Calculations on tetragonal Hf2TiZrO8 in P-42m with PW91 yield a calculated band gap of 3.4 eV.
With rVV10, we obtain for Sb_Ge (site 2 of 2) in monoclinic SnPbGe2Se4 in Pm (under +2.25% of biaxial strain in the (001) plane (on the ordered crystal's own axes), 1 in 8) a lattice constant a of 4.625 Å, a lattice constant b of 4.242 Å, a lattice constant c of 11.51 Å, a mean distance from the doped site to its 3 nearest neighbours of 2.826 Å and a change in volume per atom of 0.231 %.
With LDA, we obtain for a neutral Cu interstitial in BiSb5Se3Te6 in Cm (45-atom cell, from the pure elements) (remark: doubtful) a defect formation energy of 1.0 eV.
With LDA, we obtain for Nb_Pt (next to 6 Te) in trigonal PtSeTe in P-3m1 (1 in 8) a density of states within about 0.4 eV of the Fermi level of 0.270 states/eV per atom.